α-quartz silica, defect pair of a Hf dopant on a Si site and a native O interstitial, most stable geometry for each charge state / r2SCAN (remark: the supercell may bias an open shell's anisotropy; not checked against measurements) / minimum eigenvalue of the elastic dipole tensor P(q = -1), electron chemical potential at the VBM (positive for a defect that expands the host) 2.6 eV / intermediate principal component of the defect elastic dipole in charge state -1, Fermi energy at the valence-band maximum, positive for a defect that expands the host 8.3 eV / most positive principal value of the elastic dipole tensor for charge state -1, Fermi level pinned at the VBM (positive for an expansive defect) 11.8 eV
zinc-blende ZnS, Pt dopant on a Zn site / r2SCAN with HSE06 band edges / maximum stable charge state 1 e / q$_{min}$ (lowest stable charge state) -2 e
Rh(PF$_{3}$)* → Rh* + PF$_{3}$* on Rh(111) with 6.0 preadsorbed P atoms per nm², A = 1.01 nm² / r2SCAN+rVV10//rev-vdW-DF2 (remark: the same calculation in rev-vdW-DF2 missed its lab check on clean surfaces' barriers; the surface itself rearranges; the barrier may be too high, as the path starts above the reactants' lowest state; the slab's lower magnetic state isn't used) / reverse activation energy relative to the separately adsorbed products 0.87 eV
interstitial Cl in amorphous In-Ga-Zn oxide (In:Ga:Zn = 5:1:3), at a site where it rests at charge -1 as a chloride ion, with Cl bonded to In at 2.75 Å, In at 2.77 Å, In at 2.81 Å, Fermi level at the conduction band minimum, against ½Cl2 / HSE06 (relaxed in HSE06) (remark: a learned potential made the glass; not checked against measurements; one site in one model; includes a lasting rearrangement of the glass) / ΔE$_{f}$ (charge -1) -1.42 eV
a-InGaZnO$_{4}$ (cooling rate 270 K/ps), In atom (bonded to 5 O and 1 H; to 5 O without the defect; 2.10 Å from the defect) at two interstitial H from a split H2 (charge 0; as one H on metal and a hydroxyl; the metals nearest to either H are Zn at 1.7 Å, In at 2.1 Å, Zn at 2.5 Å, Zn at 2.5 Å and In at 2.7 Å) / r2SCAN (remark: such values missed their lab check, which had only other elements; a learned potential made the glass) / quadrupole coupling constant C_Q of ¹¹⁵In 195 MHz / quadrupole asymmetry parameter η 0.81
surface step Zn(C$_{2}$H$_{5}$)(acac)* → Zn(C$_{2}$H$_{5}$)* + acac* on the Co(0001) surface, acac: acetylacetonate / optB88-vdW//rev-vdW-DF2 (remark: this method puts whole depositions too far uphill; a bond is so stretched that an adsorbate may be little more than its pieces) / surface reaction energy ΔE, each adsorbate in its own cell -0.47 eV
NiSi$_{2}$ (nickel disilicide), [11$\bar{2}$]-oriented open step edge on the (111) face, structure fluorite, unreconstructed, step height 1 layer / PBEsol (remark: the same calculation in r2SCAN+rVV10 missed its lab check) / step formation energy β per unit length extrapolated to infinite terrace width from 3.8–13.3 Å wide terraces 176.2 meV/Å
one H$_{2}$S molecule on a suspended 1H-MoS$_{2}$ monolayer with a nanopore of one ring, three Mo and three S columns missing, split apart and chemisorbed / r2SCAN+rVV10 (remark: one such state, which may not be the lowest) / maximum atomic displacement in the sheet 0.44 Å / net spin magnetisation 0.00 μ_B / largest antiparallel atomic moment, magnitude in the PAW sphere 1.58 μ_B / largest per-atom magnetic moment, absolute size within its PAW sphere 1.58 μ_B